Calculated properties

r2SCAN+U shifted to the HSE06 gap predicts that PbCo2(HPO3)3 (Cm) has an onset of direct absorption at 1 per μm of 5.31 eV, a calculated onset above band gap of 0.79 eV, an onset of direct absorption at 10 per μm of 6.59 eV, a direct absorption at 589 nm of 0.00 per μm and an efficiency of an ideal solar cell 0.5 μm thick by direct absorption of 0.0 %.